With AMSET without the carriers' screening of phonons (r2SCAN's bands fitted to HSE06's, with spin-orbit coupling), we obtain for Cu$_2$ZnGeTeS$_3$ (P1) (temperature: 600, bands: hse06, carriers: electrons, doping: 19) a Seebeck coefficient with 10¹⁹ electrons per cm³ at 600 K by AMSET of -254 μV/K, a peak power factor with electrons at 600 K by AMSET of 12.9 μW/(cm K²), a peak power factor with electrons at 600 K by AMSET along the best axis of 15.6 μW/(cm K²), a ratio of the best axis's peak power factor with electrons at 600 K by AMSET to the worst axis's at that doping of 1.4 and a peak figure of merit with electrons at 600 K for an assumed lattice of 0.54. Calculations on AgCdGaTe$_3$ (Cc) (temperature: 600, bands: hse06, carriers: electrons, doping: 19) with AMSET without the carriers' screening of phonons (r2SCAN's bands fitted to HSE06's, with spin-orbit coupling) yield a Seebeck coefficient with 10¹⁹ electrons per cm³ at 600 K by AMSET of -122 μV/K.